First-principles data

formula & space group & case & theory & computed direct band gap [eV] \\
\hline
In3Ga2P4Sb & R3m & (11-20) surface, 8.2 Å film & HSE06 hybrid DFT & 1.860 \\
Ti$_{2}$La$_{2}$O$_{7}$ & - & film, in (110) orientation,, ca. 12 Å thick, in the ordered crystal's own setting, outermost O sites occupied by S & LDA+SOC & 2.986 \\
trigonal PbMg$_{2}$F$_{6}$ & P-31m, No. 162 & - & HSE06 hybrid DFT & 6.804 \\
rhombohedral Li$_{4}$NaNBr$_{2}$ (11-20) & R-3m, No. 166 & 5.7 Å thin film & HSE12s & 2.403 \\